DFT results

With r²SCAN, we obtain for the (103) face of MnCo2Ga3 [P4/mmm] (terminated by MnCoGa2 over CoGa) a moment within spheres of topmost atoms (Co) of 1.57 μB and a moment within spheres of topmost atoms (Mn) of 3.84 μB.
Calculations on a dilute substitutional B impurity at the Si site in fluorite-type cobalt disilicide [Fm-3m] with r²SCAN (remark: with a chemical potential of -0.25 eV for the replaced atom) yield a heat of solution from its element of 1.85 eV.
Calculations on the (001) face of Ruddlesden-Popper SrLa2Al2O7 [I4/mmm] (terminated by O over La, from the bulk band edges) with r²SCAN yield an electron affinity of 0.94 eV.
Calculations on a substitutional F impurity at the S site in CsCuS4 [P212121] (at (0.18, 0.9, 0.1), Wyckoff 4a) with r2SCAN+rVV10 with HSE06 band edges yield a unpaired electrons (charge +1) of 0.00, a unpaired electrons (charge 0) of 1 and a unpaired electrons (charge -1) of 0.00.
With r²SCAN, we obtain for diffusion of the Sn_{Ti}-v_{Ti} complex in anatase titanium dioxide (charge state -4) (remark: The r2SCAN search in 96 sites also met a path whose top is at only about 2.1 eV) a migration barrier (in all three dimensions) of 2.55 eV and a top of the highest hop in which the guest moves of 2.55 eV.
With r²SCAN, we obtain for a neutral Nb vacancy defect in A15 niobium-germanium (niobium-rich environment) a formation energy of 1.77 eV.
With r²SCAN, we obtain for the (0001) surface of Ca3Cu2Zn2P4 [P-3m1] (ending in Zn over P) an outer atoms move out from slab middle (Zn) of -0.23 Å.
Calculations on the (001) face of BiMnO(AsO4) [P-1] (terminated by a half layer of O over Mn) with r2SCAN+U yield an outer atoms move out from slab middle (O) of 0.05 Å.